Task: estimate the r2SCAN meta-GGA result for an O atom (bonded to 1 In, 1 Ga and 2 Zn; 3.43 Å from the defect) at an O vacancy (charge 0; the missing O was bonded to 2 Ga and 1 Zn; nearest metals Ga at 2.3 Å, Zn at 2.7 Å, Ga at 3.1 Å, Ga at 3.2 Å and Zn at 3.5 Å) in amorphous form of InGaZnO4 (remark: not checked against measurements; a learned potential made the glass; includes a lasting rearrangement of the glass; with the core hole its sign may differ).
Answer: initial-state O 1s binding energy relative to the average for oxygen in the defect-free film 0.23 eV and O 1s binding energy shift in the initial-state approximation, relative to the same atom without the defect 0.27 eV